Calculated properties

compound	system	functional	remark	result
short-circuited capacitor of (100)-oriented tetragonal ZrO2 (space group P42/nmc) with (110)-oriented rhodium electrodes	8 cation planes thick, clamped to the polar phase's lattice, pseudocubic indices, fourfold axis in the plane along the polar phase's long axis, fcc Rh strained to fit the film, abrupt single-domain model	RPBE on r2SCAN+rVV10 geometries	the same calculation in HSE06 missed its lab check	electron barrier height averaged over both interfaces 1.56 eV; E_F − E_VBM (mean of both interfaces) 2.57 eV
Mo(110)/wz-Al0.67Sc0.33N(0001)/Mo(110) heterostructure under short-circuit conditions	8 cation planes thick, ordered alloy with zigzag chains of the rarer cation, bcc Mo strained to fit the film, single domain, with In in place of all the outermost cations at its top interface, polarized toward the top interface	LDA on r2SCAN+rVV10 geometries	the same calculation in HSE06 missed its lab check; an interface reacted	n-type SBH (polarization away from the interface) 0.62 eV; conduction-band offset from the electrode Fermi level (P toward the interface) 0.81 eV; hole barrier Φ_h at the interface with negative bound polarization charge 2.08 eV; hole barrier height for polarization directed toward the interface 1.90 eV
a shorted capacitor of polar (Pca21) Hf0.5Zr0.5O2 (111) between Rh(111) electrodes	6 cation planes thick, ordered alloy, fcc Rh strained to fit the film, abrupt single-domain model, polarization counted from cubic fluorite, with 1 O removed for each outermost cation at its top interface, polarized toward the top interface	RPBE on r2SCAN+rVV10 geometries	the same calculation in HSE06 missed its lab check	n-type SBH (polarization away from the interface) 1.71 eV; conduction-band offset from the electrode Fermi level (P toward the interface) 1.22 eV; hole barrier Φ_h at the interface with negative bound polarization charge 2.41 eV; hole barrier height for polarization directed toward the interface 2.89 eV
Ru(0001)/P21/c-HfO2(001)/Ru(0001) heterostructure in short circuit	8 cation planes thick, clamped to the polar phase's lattice, twofold axis a along the polar phase's long axis, hcp Ru strained to fit the film, abrupt single-domain model	PBEsol on r2SCAN+rVV10 geometries	the same calculation in HSE06 missed its lab check; the electrode is strained by up to 6.4%	electron barrier height averaged over both interfaces 1.19 eV; E_F − E_VBM (mean of both interfaces) 2.85 eV
a shorted capacitor of wurtzite AlN (0001) between Ru(0001) electrodes	8 cation planes thick, hcp Ru strained to fit the film, abrupt single-domain model, with 1/3 N added for each outermost cation at its top interface, polarized away from the top interface	PBEsol on r2SCAN+rVV10 geometries	the same calculation in HSE06 missed its lab check	n-type SBH (polarization away from the interface) 2.04 eV; conduction-band offset from the electrode Fermi level (P toward the interface) 2.71 eV; hole barrier Φ_h at the interface with negative bound polarization charge 2.21 eV; hole barrier height for polarization directed toward the interface 1.53 eV
Cr(001)/wz-AlN(0001)/Cr(001) heterostructure under short-circuit conditions	8 cation planes thick, bcc Cr strained to fit the film, abrupt single-domain model	LDA on r2SCAN+rVV10 geometries	the same calculation in HSE06 missed its lab check; sensitive to spin	n-type SBH (polarization away from the interface) 2.04 eV; conduction-band offset from the electrode Fermi level (P toward the interface) 2.04 eV; hole barrier Φ_h at the interface with negative bound polarization charge 2.29 eV; hole barrier height for polarization directed toward the interface 2.29 eV
zero-bias junction of FE Hf0.5Zr0.5O2(001) (Pca2_1) with Ti-terminated TiN(111) on both sides	8 cation planes thick, ordered alloy, rock-salt TiN strained to fit the film, single domain, polarization counted from cubic fluorite, with Si in place of all the outermost cations at its top interface, polarized toward the top interface	HSE06 band edges on the r2SCAN+rVV10 line-up	this method missed its lab check; an interface reacted	n-type SBH (polarization away from the interface) 1.27 eV; conduction-band offset from the electrode Fermi level (P toward the interface) 0.82 eV; hole barrier Φ_h at the interface with negative bound polarization charge 4.48 eV; hole barrier height for polarization directed toward the interface 4.92 eV
shorted FeCAP made of (001)-oriented Pca21 ZrO2 and Mo(110) electrodes	8 cation planes thick, bcc Mo strained to fit the film, abrupt single-domain model, polarization counted from cubic fluorite, with 1/2 O added for each outermost cation at its top interface, polarized away from the top interface	HSE06 band edges on the r2SCAN+rVV10 line-up	this method missed its lab check	n-type SBH (polarization away from the interface) 1.68 eV; conduction-band offset from the electrode Fermi level (P toward the interface) 1.87 eV; hole barrier Φ_h at the interface with negative bound polarization charge 3.86 eV; hole barrier height for polarization directed toward the interface 3.67 eV
a shorted capacitor of wurtzite Al0.67Sc0.33N (0001) between Ru(0001) electrodes	8 cation planes thick, ordered alloy with zigzag chains of the rarer cation, hcp Ru strained to fit the film, abrupt single-domain model, with 1 N added for each outermost cation at its top interface, polarized toward the top interface	LDA on r2SCAN+rVV10 geometries	the same calculation in HSE06 missed its lab check	n-type SBH (polarization away from the interface) 1.21 eV; conduction-band offset from the electrode Fermi level (P toward the interface) 1.62 eV; hole barrier Φ_h at the interface with negative bound polarization charge 1.63 eV; hole barrier height for polarization directed toward the interface 1.22 eV
Pd(001)/wz-Al0.67Sc0.33N(0001)/Pd(001) heterostructure under short-circuit conditions	8 cation planes thick, ordered alloy with zigzag chains of the rarer cation, fcc Pd strained to fit the film, abrupt single-domain model	r2SCAN+rVV10	the same calculation in HSE06 missed its lab check; the electrode is strained by up to 6.7%; an electrode reconstructed	n-type SBH (polarization away from the interface) 2.01 eV; conduction-band offset from the electrode Fermi level (P toward the interface) 1.47 eV; hole barrier Φ_h at the interface with negative bound polarization charge 1.12 eV; hole barrier height for polarization directed toward the interface 1.67 eV
metal-ferroelectric-metal stack of (001)-oriented P4mm BaTiO3 and Pt(001) electrodes at zero bias	17 cation planes thick, ending in BaO, fcc Pt strained to fit the film, abrupt single-domain model, with Pb in place of all the outermost cations at its top interface, polarized toward the top interface	PBEsol on r2SCAN+rVV10 geometries	the same calculation in HSE06 missed its lab check	n-type SBH (polarization away from the interface) 0.51 eV; conduction-band offset from the electrode Fermi level (P toward the interface) 0.42 eV; hole barrier Φ_h at the interface with negative bound polarization charge 1.32 eV; hole barrier height for polarization directed toward the interface 1.41 eV
zero-bias junction of FE ZrO2(001) (Pca2_1) with Ti-terminated TiN(111) on both sides	8 cation planes thick, rock-salt TiN strained to fit the film, abrupt single-domain model, polarization counted from cubic fluorite, with 1 O added for each outermost cation at its top interface, polarized toward the top interface	PBEsol with a finer k-mesh on r2SCAN+rVV10 geometries	the same calculation in HSE06 missed its lab check	n-type SBH (polarization away from the interface) 0.80 eV; conduction-band offset from the electrode Fermi level (P toward the interface) 1.01 eV; hole barrier Φ_h at the interface with negative bound polarization charge 3.09 eV; hole barrier height for polarization directed toward the interface 2.88 eV
shorted parallel-plate capacitor made of (0001)-oriented WZ Al0.67Sc0.33N and (111)-oriented, titanium-terminated TiN electrodes	8 cation planes thick, ordered alloy with zigzag chains of the rarer cation, rock-salt TiN strained to fit the film, single domain, with Al in place of the metal of the electrode's first plane at its top interface, polarized away from the top interface	r2SCAN+rVV10	the same calculation in HSE06 missed its lab check; the electrode is strained by up to 5.6%; an interface reacted	n-type SBH (polarization away from the interface) 0.58 eV; conduction-band offset from the electrode Fermi level (P toward the interface) 1.72 eV; hole barrier Φ_h at the interface with negative bound polarization charge 2.71 eV; hole barrier height for polarization directed toward the interface 1.58 eV
a shorted capacitor of tetragonal (P4mm) BaTiO3 (001) between Ru-ended RuAl(001) electrodes	17 cation planes thick, ending in TiO2, CsCl-type RuAl strained to fit the film, abrupt single-domain model	self-consistent HSE06 on r2SCAN+rVV10 geometries	the same calculation in HSE06 missed its lab check; the electrode is strained by up to 5.9%; carriers spilled into the film in r2SCAN+rVV10, so barriers and fields reflect a pinned band edge, not the interface; a hybrid is unreliable in the metal	n-type SBH (polarization away from the interface) 1.07 eV; conduction-band offset from the electrode Fermi level (P toward the interface) 0.24 eV; hole barrier Φ_h at the interface with negative bound polarization charge 2.24 eV; hole barrier height for polarization directed toward the interface 3.08 eV
short-circuited Co/wz-ZnO/Co heterostructure with all layers (0001)-oriented	8 cation planes thick, hcp Co strained to fit the film, abrupt single-domain model	PBEsol on r2SCAN+rVV10 geometries	the same calculation in HSE06 missed its lab check; an electrode reconstructed; carriers spilled into the film in r2SCAN+rVV10, so barriers and fields reflect a pinned band edge, not the interface	n-type SBH (polarization away from the interface) -0.76 eV; conduction-band offset from the electrode Fermi level (P toward the interface) -0.04 eV; hole barrier Φ_h at the interface with negative bound polarization charge 1.46 eV; hole barrier height for polarization directed toward the interface 0.75 eV
shorted FeCAP made of (111)-oriented Pca21 ZrO2 and Ru(0001) electrodes	8 cation planes thick, hcp Ru strained to fit the film, abrupt single-domain model, polarization counted from cubic fluorite	PBEsol with a finer k-mesh on r2SCAN+rVV10 geometries	the same calculation in HSE06 missed its lab check	n-type SBH (polarization away from the interface) 1.38 eV; conduction-band offset from the electrode Fermi level (P toward the interface) 1.60 eV; hole barrier Φ_h at the interface with negative bound polarization charge 2.44 eV; hole barrier height for polarization directed toward the interface 2.21 eV